an unsupported 8-cation-layer (011) slab cleaved from ferroelectric o-ZrO2 (Pca21) (1 by 2 cell, polar axis c, positive face takes up 3 OH⁻ and negative face an equal number of H⁺ per 76 Å² cell) was studied in PBEsol on r²SCAN+rVV10 geometries (remark: not checked against measurements; includes the effect of the field from its faces' net charge; the bare film is only metastable; it may have no barrier to the lower form; only metastable), where its reaction energy relative to the bare film per pair of charges added to the surfaces, with uptake of H2O (negative if favorable) equals -2.247 eV.
a t-Hf0.5Zr0.5O2 (001) slab in vacuum (P42/nmc, 6 cation layers) (hkl for a 3.6 × 3.6 × 5.2 Å cell, Hf/Zr planes alternating, 1 × (O → 2 Cl) per face per 26 Å²) was studied in LDA on r²SCAN+rVV10 geometries (remark: not checked against measurements; the bare film is only metastable; it may have no barrier to the lower form; only metastable), where its oxygen-to-chlorine substitution energy of the bare film per O replaced by 2 Cl (reactant HCl, byproduct H2O, negative if favorable) equals -0.915 eV.